First-principles data

Crystal  System  Method  Remark  Segregation energy relative to a substitutional site in bulk Cu (negative = favorable segregation) [eV]
Ag at the Σ9 symmetric tilt grain boundary with [1-10] tilt axis and (114) habit plane in fcc Cu  segregation site: most open Cu, boundary area per solute atom = 1.08 nm²  r²SCAN  this method missed its lab check  -0.50